First-principles data

crystal; symmetry; case; functional; result
intermetallic Nb4Mo; I4/m; +0.5% biaxial strain in the (001) plane; PET-OMAD-S (machine-learned potential); lowest ω_opt(Γ) (< 0 if imaginary) 136.2 cm^-1
CuTaAl6; P4/mmm; -; PET-MAD-S 1.6 (machine-learned potential); lowest ω_opt(Γ) (< 0 if imaginary) 57.70 cm^-1
PtNiCuAl3; Amm2; -; MACE-MPA-0 (machine-learned potential); lowest ω_opt(Γ) (< 0 if imaginary) 92.32 cm^-1
Sr6AsN; C2/m; -; DFT-HSE06; lowest ω_opt(Γ) (< 0 if imaginary) 53.31 cm^-1
chalcostibite copper antimony disulfide; Pnma; -0.8% uniaxial strain along [010]; DFT-PBEsol; lowest ω_opt(Γ) (< 0 if imaginary) 31.22 cm^-1
zirconium palladium antimonide (Zr2PdSb3); P-4m2; +3% biaxial strain in the (001) plane; DFT-r2SCAN; lowest ω_opt(Γ) (< 0 if imaginary) 52.76 cm^-1
pyrochlore Lu2V2O7; -; at 12 GPa; DFT-r2SCAN; lowest ω_opt(Γ) (< 0 if imaginary) 45.10 cm^-1
Ag2HgSnSTe3; Cm; at 8 GPa; DFT-PBEsol; lowest ω_opt(Γ) (< 0 if imaginary) 22.47 cm^-1
SnGeSi6; P-42m; +2.4% biaxial strain in the (001) plane, other dimensions held; PET-OMAD-S (machine-learned potential); lowest ω_opt(Γ) (< 0 if imaginary) 81.91 cm^-1
lead tin sulfide (Pb2SnS3); Immm; -; DFT-PBEsol; lowest ω_opt(Γ) (< 0 if imaginary) -61.95 cm^-1
magnesium mercury telluride (MgHgTe2); P-4m2; +0.5% biaxial strain in the (001) plane; vdW-DF3-opt1; lowest ω_opt(Γ) (< 0 if imaginary) 26.74 cm^-1
CuAgIn2Se2Te2; P1; +1.5% shear strain between [010] and [100]; DFT-PBEsol; lowest ω_opt(Γ) (< 0 if imaginary) 40.09 cm^-1
SnGeC4; P3m1; -; PET-OMAD-S (machine-learned potential); lowest ω_opt(Γ) (< 0 if imaginary) 30.41 cm^-1
rubidium cesium gallium fluoride (RbCsGaF5); Pmmm; -; DFT-PBEsol; "lowest ω_opt(Γ) (< 0 if imaginary) 52.83 cm^-1; ε∞ (isotropic average) 2.093; mean long-wavelength refractive index 1.447"
Ga4Pb; I4/m; -; DFT-PBEsol; lowest ω_opt(Γ) (< 0 if imaginary) 28.63 cm^-1
intermetallic MgYIr2Ga2; P-3m1; -; DFT-PBEsol; lowest ω_opt(Γ) (< 0 if imaginary) 65.63 cm^-1